Simulation summary

Ti-doped m-Hf0.5Zr0.5O2 (P21/c), 6.25 cat% Ti, polar-phase (001) in-plane lattice, ε_∥ = -2%, this phase in its lowest-energy epitaxial orientation, single quasirandom Hf15Zr15Ti2O64 supercell / r2SCAN+rVV10 / ⟨Z*⟩ of Ti: 5.18 e / ⟨Z*⟩ of Hf: 5.22 e / ⟨Z*⟩ of Zr: 5.29 e / ⟨Z*⟩ of O: -2.63 e
Ti-doped m-ZrO2 (P21/c), 6.25 cat% Ti, polar-phase (111) in-plane lattice, ε_∥ = +2%, this phase in its lowest-energy epitaxial orientation, single quasirandom Zr30Ti2O64 supercell / r2SCAN+rVV10 / ⟨Z*⟩ of Ti: 5.22 e / ⟨Z*⟩ of Zr: 5.35 e / ⟨Z*⟩ of O: -2.67 e
t-phase ZrO2 (space group P42/nmc) with 18.8 cation% Ti, no applied stress, one SQS realization with cell contents Zr26Ti6O64 / r2SCAN+rVV10 (remark: the tetragonal cell is distorted, and is tetragonal only on average) / ⟨Z*⟩ of Ti: 5.35 e / ⟨Z*⟩ of Zr: 5.47 e / ⟨Z*⟩ of O: -2.72 e
Ti-doped m-HfO2 (P21/c), 6.25 cat% Ti, polar-phase (111) in-plane lattice, ε_∥ = 0%, this phase in its lowest-energy epitaxial orientation, single quasirandom Hf30Ti2O64 supercell / r2SCAN+rVV10 (remark: the monoclinic phase is strongly distorted) / ⟨Z*⟩ of Ti: 5.23 e / ⟨Z*⟩ of Hf: 5.23 e / ⟨Z*⟩ of O: -2.61 e
Ti-doped m-ZrO2 (P21/c), 3.12 cat% Ti, no applied stress, one SQS realization with cell contents Zr31TiO64 / r2SCAN+rVV10 / ⟨Z*⟩ of Ti: 5.19 e / ⟨Z*⟩ of Zr: 5.31 e / ⟨Z*⟩ of O: -2.66 e